Computed values

| Compound | Symmetry | Functional | Result |
|---|---|---|---|
| Ba5 O10 Ta2 | Cmc2_1, no. 36 | DFT-r2SCAN | average partial charge on barium by Bader partitioning 1.57 e; average partial charge on tantalum by Bader partitioning 2.90 e; average partial charge on oxygen by Bader partitioning -1.37 e |
| Mo4Mn2Al3C3 | C2/c | DFT-r2SCAN | average partial charge on molybdenum by Bader partitioning 0.41 e; average partial charge on manganese by Bader partitioning 0.54 e; average partial charge on aluminum by Bader partitioning 0.53 e; average partial charge on carbon by Bader partitioning -1.43 e |
| Sc1 W4 Y1 | F-43m, no. 216 | DFT-r2SCAN | average partial charge on yttrium by Bader partitioning 1.54 e; average partial charge on scandium by Bader partitioning 1.55 e; average partial charge on tungsten by Bader partitioning -0.77 e |
| Al1 Hf1 Pt5 | P4/mmm, no. 123 | DFT-r2SCAN | average partial charge on hafnium by Bader partitioning 2.01 e; average partial charge on platinum by Bader partitioning -0.85 e; average partial charge on aluminum by Bader partitioning 2.22 e |
| Ce3 Fe1 In1 S7 | P6_3, no. 173 | DFT-r2SCAN | average partial charge on cerium by Bader partitioning 1.92 e; average partial charge on iron by Bader partitioning 1.07 e; average partial charge on indium by Bader partitioning 1.33 e; average partial charge on sulfur by Bader partitioning -1.16 e |
| Ga1 Nb1 Rh1 | P-6m2, no. 187 | DFT-r2SCAN | average partial charge on niobium by Bader partitioning 1.12 e; average partial charge on rhodium by Bader partitioning -1.03 e; average partial charge on gallium by Bader partitioning -0.08 e |
| Cu1 Rh2 Sn4 | R-3m, no. 166 | DFT-r2SCAN | average partial charge on rhodium by Bader partitioning -0.92 e; average partial charge on copper by Bader partitioning -0.14 e; average partial charge on tin by Bader partitioning 0.49 e |
| Ag3 Cs1 Se4 Zr1 | P-43m, no. 215 | r2SCAN+rVV10 | average partial charge on cesium by Bader partitioning 0.81 e; average partial charge on silver by Bader partitioning 0.29 e; average partial charge on zirconium by Bader partitioning 1.88 e; average partial charge on selenium by Bader partitioning -0.89 e |
| Y6RhTe2 | P-62m | r2SCAN+rVV10 | average partial charge on yttrium by Bader partitioning 1.15 e; average partial charge on rhodium by Bader partitioning -2.95 e; average partial charge on tellurium by Bader partitioning -1.85 e |
| Ca1 Pd1 Sr3 | Cm, no. 8 | DFT-r2SCAN | average partial charge on strontium by Bader partitioning 0.67 e; average partial charge on calcium by Bader partitioning 0.49 e; average partial charge on palladium by Bader partitioning -2.51 e |
| O6 Sn1 Sr2 Zr1 | P2_1/c, no. 14 | DFT-r2SCAN | average partial charge on strontium by Bader partitioning 1.62 e; average partial charge on zirconium by Bader partitioning 2.65 e; average partial charge on tin by Bader partitioning 2.57 e; average partial charge on oxygen by Bader partitioning -1.41 e |
| B2 Ru2 Si1 | I4/mmm, no. 139 | DFT-r2SCAN | average partial charge on ruthenium by Bader partitioning -0.39 e; average partial charge on silicon by Bader partitioning 0.69 e; average partial charge on boron by Bader partitioning 0.05 e |
| Y8PdGe3Te4 | R-3m | r2SCAN+rVV10 | average partial charge on yttrium by Bader partitioning 1.73 e; average partial charge on palladium by Bader partitioning -1.83 e; average partial charge on germanium by Bader partitioning -2.11 e; average partial charge on tellurium by Bader partitioning -1.41 e |
| C1 La3 Pb1 | Pm-3m, no. 221 | DFT-r2SCAN | average partial charge on lanthanum by Bader partitioning 1.33 e; average partial charge on lead by Bader partitioning -1.97 e; average partial charge on carbon by Bader partitioning -2.04 e |
| F6 Mg1 Sr2 | I4/mmm, no. 139 | DFT-r2SCAN | average partial charge on strontium by Bader partitioning 1.73 e; average partial charge on magnesium by Bader partitioning 1.78 e; average partial charge on fluorine by Bader partitioning -0.87 e |
| Ge1 O6 Sn1 V1 | P4_2nm, no. 102 | r2SCAN+U | average partial charge on tin by Bader partitioning 2.62 e; average partial charge on germanium by Bader partitioning 2.57 e; average partial charge on vanadium by Bader partitioning 2.26 e; average partial charge on oxygen by Bader partitioning -1.24 e |